{"compound": "spinel ZnCo2S4", "method": "HSE06 hybrid DFT", "calculated Eg (direct) [eV]": 2.49}
{"compound": "Tl2CdSnTe4", "space_group": "I-42m", "method": "r2SCAN+rVV10", "D_calc [g/cc]": 7.31, "E_compound − E_competing phases [meV/atom]": -17, "cohesive energy of the solid [eV per atom]": 2.82}
{"compound": "Cu2TiGa", "space_group": "Fm-3m", "method": "r2SCAN meta-GGA", "formation energy per atom [eV per atom]": -0.27}
{"compound": "V7O13", "space_group": "P-1", "method": "r2SCAN meta-GGA", "maximum local magnetic moment [μ_B]": 1.21, "volume magnetization μ0M [T]": 0.53, "abs((N_↑ − N_↓)/(N_↑ + N_↓)) at EF [%]": 100, "energy by which FM order is favored over the best competing order [meV per magnetic atom]": 10}
{"compound": "Ag2In2Te3S", "space_group": "C2", "method": "r2SCAN with spin-orbit coupling", "split-off energy Δ0 at the VBM in r²SCAN [eV]": 0.483, "VB-edge spin splitting Δv from r2SCAN [meV]": 8, "VBM k-linear spin-splitting strength (r2SCAN+SOC) [eV Å]": 0.51, "relative weight of the Rashba component in the r2SCAN valence-band-edge spin texture [%]": 75, "r²SCAN VB-edge uniaxial spin fraction [%]": 71}
{"compound": "CuGa5O8", "space_group": "F-43m", "method": "r2SCAN+rVV10", "shear elastic modulus [GPa]": 64, "modulus of elasticity [GPa]": 174}
{"compound": "Ca3Ga2N4", "space_group": "C2/c", "method": "a fit to the RPA's screening (on r2SCAN's bands)", "range-separation parameter of the model dielectric function [Å⁻¹]": 1.37}
{"compound": "CuGa3As2Te2(100) slab", "space_group": "Fmm2", "system": "against: water", "method": "r2SCAN+rVV10", "remark": "from the mean of two faces 0.3 eV apart", "depth of the valence band maximum below the vacuum level in semilocal DFT [eV]": 4.81, "CBM depth below vacuum (semi-local functional) [eV]": 4.12}